{"formula": "C10H2I2O2S2", "sg": "P21/c, #14", "case": "at 1.5 gigapascals", "xc": "rVV10", "hole mass (harmonic mean over directions) [m_e]": 1.320}
{"formula": "MnGa2S2Se2", "sg": "P1, #1", "xc": "r2SCAN+rVV10", "volume [Å³ per atom]": 23.0}